We ran RPBE on a Fe<sub>3</sub>Pd<sub>4</sub>(001) slab (I4/mmm) (remark: on (001), next to Fe and Pd) and found that its RPBE energy of H<sub>2</sub> fragments coadsorbed on neighboring sites is -0.25 eV.
We ran RPBE on a Sc<sub>4</sub>InN<sub>3</sub>(0001) slab (P6<sub>3</sub>/mmc) (remark: on the Sc side of (0001), next to Sc) and found that its RPBE energy of H<sub>2</sub> fragments coadsorbed on neighboring sites is -2.64 eV.
We ran RPBE on a CaRhH<sub>2</sub>(101) slab (P4/mmm) (remark: on the CaRhH side of (101), next to Rh) and found that its RPBE energy of H<sub>2</sub> fragments coadsorbed on neighboring sites is -0.82 eV.
When a D03 FeCo<sub>3</sub>(110) slab is calculated with RPBE (remark: on (110), next to Co and Fe), the RPBE energy of H<sub>2</sub> fragments coadsorbed on neighboring sites is -0.69 eV.
We ran RPBE on a MgPt(101) slab (P4/mmm) (remark: on (101), next to Pt) and found that its RPBE energy of H<sub>2</sub> fragments coadsorbed on neighboring sites is -0.32 eV.
We ran RPBE on a LuCuO<sub>2</sub>(01-12) slab (R-3m) (remark: on (01−12), next to Cu, Lu and O) and found that its RPBE energy of H<sub>2</sub> fragments coadsorbed on neighboring sites is 0.53 eV.
When a V<sub>5</sub>Ge<sub>3</sub>B(10-10) slab (P6<sub>3</sub>/mcm) is calculated with RPBE (remark: on (10−10), next to V), the RPBE energy of H<sub>2</sub> fragments coadsorbed on neighboring sites is -1.12 eV.
When a Co<sub>4</sub>Ga<sub>3</sub>Ge(001) slab (P4/mmm) is calculated with RPBE (remark: on (001), next to Co), the RPBE energy of H<sub>2</sub> fragments coadsorbed on neighboring sites is 0.45 eV.
When a ScNi<sub>4</sub>P<sub>3</sub>(102) slab (P4/mmm) is calculated with RPBE (remark: on (102), next to Ni, P and Sc), the RPBE energy of H<sub>2</sub> fragments coadsorbed on neighboring sites is 0.58 eV.